DFT results

Formula  Space group  Method  Filled d-band upper edge position [eV]
CuSn  P6̄m2  r2SCAN+rVV10  -2.55